DFT results

According to LAK on r2SCAN geometries, an In atom (bonded to 5 O at 2.05 to 2.42 Å) in InGaZnO4 in the amorphous state (undefected host, quenched structure no. 6) (remark: such values missed their lab check, which had only other elements; a learned potential made the glass) has a ¹¹⁵In quadrupolar coupling constant C_Q of 228 MHz. According to HSE06 on r2SCAN geometries, an In atom (bonded to 6 O at 2.10 to 2.38 Å) in In2O3 in the amorphous state (undefected host, quenched structure no. 4) (remark: such values missed their lab check, which had only other elements; a learned potential made the glass; the sign means little, as η is near 1) has a ¹¹⁵In quadrupolar coupling constant C_Q of -155 MHz.